## monoclinic WPuB3 [P2_1/m]
r2SCAN meta-GGA results
magnetic moment: 0.00 μB/atom

## trigonal Zn2HgK3F9 [P-3m1]
r2SCAN meta-GGA results
electron band mass: 0.54 m_e